Calculated properties

vdW-DF2 run on Zr4C2SbS (P-6m2), (11-20) surface, 8.5 Å film finished: work function φ = 3.49 eV
r²SCAN+SOC run on (100)-oriented Sr2PtI surface (No. 11), 12.3 Å thick layer (remark: doubtful: it includes the strain energy of another functional's geometry) finished: specific surface energy = 0.32 J/m^2
hybrid DFT (HSE06) run on Zr6SnBi2 (P-62m) finished: DOS within ~0.2 eV of EF = 0.263 states/eV per atom
MACE-MPA-0+D3(BJ) (machine-learned potential) run on Al6P5Sb (No. 5) finished: K0 = 95 GPa
DFT (r2SCAN) run on YPd3Ga4 (No. 123), Ag-on-Pd substitution (Ag_Pd) (8-fold site), 8.33% Ag doping finished: DOS within ~0.4 eV of EF = 0.445 states/eV per atom
WC run on YWN3 (Cmcm), (001) surface, 12.0 Å film finished: ionization potential = 6.21 eV
r²SCAN+D3(BJ) run on Pd10Sn2Te3Se (Amm2) finished: DOS within ~0.4 eV of EF = 0.408 states/eV per atom, mixing energy relative to Pd5SnTe2 and Pd5SnSe2 in the I4/mmm structure = -0.242 meV/atom
hybrid DFT (HSE06) run on CaLaSi2, (001) surface slab, ~13 Å thick, indexed on the ordered crystal's axes finished: theoretical band-gap energy = 0.00 eV
DFT (PBEsol) run on (100)-oriented In3Ga2Te3Se2 surface (No. 139), 4.2 Å thick layer finished: work function φ = 4.66 eV
DFT (PBEsol) run on chalcopyrite-type CuPN2, Re-on-P substitution (Re_P), substituted fraction x = 1/10 finished: theoretical electronic gap between occupied and empty levels = 0.239 eV
optB86b-vdW run on GaAl2P2Sb (No. 44), neutral Sb-on-Ga antisite defect (Sb_Ga), 30-atom cell, μi = μi(pure element) (remark: doubtful: it includes the strain energy of another functional's geometry) finished: E_form = 2.01 eV
SevenNet-l3i5 (machine-learned potential) run on Hf2VS3Se3 (No. 1), neutral vacant Hf site (Va_Hf) (next to 3 S and 3 Se), 36-atom cell, μi = μi(pure element) (remark: doubtful: it includes the strain energy of another functional's geometry) finished: E_form = 6.89 eV
hybrid DFT (HSE06) run on CrAl8 (I4/mmm), (001) surface, 7.8 Å film finished: theoretical band-gap energy = 0.00 eV
hybrid DFT (HSE06) run on Cd2HgZnS4 (No. 6), P-on-S substitution (P_S) (next to 3 Cd and 1 Zn), 6.25% P doping finished: theoretical largest gap near EF = 1.528 eV, theoretical electronic gap between occupied and empty levels = 0.000 eV
r²SCAN+D3(BJ)-ATM run on (110)-oriented Ba3Mg4La surface (No. 123), 11.7 Å thick layer finished: work function φ = 2.53 eV
PET-OMat-S (machine-learned potential) run on VRuCoSi3 (R3m), neutral H interstitial, 24-atom cell, from the pure elements finished: E_form = 0.26 eV